DFT-r2SCAN gives CoNi [P-6m2] a density ρ of 9.21 g cm⁻³, a formation energy ΔEcp relative to the most competing phases of 36 meV/atom, an E_coh per atom of 4.68 eV per atom and a N(EF) of 0.92 per eV per atom.
r²SCAN+rVV10 gives WOI2 [No. 12] (remark: the magnetic order is undecided) a total magnetic moment per atom of 0.00 μB per atom.
the learned potential PET-OMATPES, at its own relaxed structure and not DFT's predicts that SrMnGa2O6 [Pnma] has an equilibrium volume predicted by a machine-learned interatomic potential of 10.97 Å3/atom, a MLFF-predicted E_form after MLFF relaxation of -2.275 eV per atom and a MLIP energy above competing phases (MLIP-relaxed structures) of 65 meV/atom.
r²SCAN+rVV10 predicts that Sb2Po2Te [No. 166] has a formation energy from the elements of -0.09 eV per atom.